Calculated properties

Task: estimate the r²SCAN result for a Zn atom (bonded to 4 O and 1 H; to 4 O without the defect; 1.94 Å from the defect) at interstitial H (charge -1; as H on metal; nearest metals In at 1.8 Å, Zn at 1.9 Å, Zn at 2.1 Å, Zn at 2.3 Å and In at 3.2 Å) in InGaZnO4 quenched into the amorphous state at 3 K ps⁻¹ (remark: such values missed their lab check; a learned potential made the glass; usually not the lowest form at this charge; includes a lasting rearrangement of the glass).
Answer: quadrupole coupling C_Q of ⁶⁷Zn 10.9 MHz and field-gradient asymmetry η 0.42